First-principles data

compound & case & method & remark & result \\
\hline
amorphous SiO$_{2}$ with 4.1×10¹⁴ OH/cm² & reaction Mo(CO)6 → Mo(CO)5* + CO at a full inhibitor layer of 2,2,6,6-tetramethyl-3,5-heptanedione (enol) (bound by Hthd + OH* → C11H19O2* + H2O; 1.4 per nm²), less one molecule per cell,, 1.45 nm² cell, gas at 10 Pa & transition-state theory on optB88-vdW//r²SCAN+rVV10 & not checked against measurements; one patch of a glass that a learned potential made; the slab has a lower form; with estimated vibrations & Arrhenius activation energy of the gaseous product's desorption step, 250 °C 0.29 eV; decadic logarithm of the rate constant for release of the gaseous product from the surface in s⁻¹ at 250 °C 10.7 \\
amorphous HfO$_{2}$ with 6.7×10¹⁴ OH/cm² & reaction C5H13O3Si* + H* → C5H14O3Si at a full inhibitor layer of trimethoxy(propyl)silane (bound by Si(nPr)(OMe)3 + H* → SiC5H13O2* + CH4O; 2.5 per nm²), 1.19 nm² cell & transition-state theory on r²SCAN+rVV10 & this method missed its lab check on layers' densities and losses; one patch of a glass that a learned potential made & Arrhenius activation energy of the gaseous product's desorption step, 250 °C 1.05 eV; log10 of the product desorption prefactor in s⁻¹ (250 °C) 20.0; decadic logarithm of the rate constant for release of the gaseous product from the surface in s⁻¹ at 250 °C 9.9 \\